Computed values

| compound | symmetry | method | result |
|---|---|---|---|
| ScHfIrCo | F4̄3m, no. 216 | MACE-MPA-0 (machine-learned potential) | isotropic shear modulus μ (Hill approximation) 58.86 GPa; VRH Young's modulus 157.2 GPa; elastic modulus C11 226.5 GPa; elastic modulus C12 126.1 GPa; elastic modulus C44 65.45 GPa; Poisson's ratio (Voigt–Reuss–Hill average) 0.336 |
| ordered TiMnCoGa₀.₅Al₀.₅ | P4̄m2, no. 115 | PBEsol | isotropic shear modulus μ (Hill approximation) 102.0 GPa; VRH Young's modulus 261.2 GPa; elastic modulus C11 343.5 GPa; elastic modulus C12 105.6 GPa; elastic modulus C13 144.5 GPa; elastic modulus C33 306.2 GPa |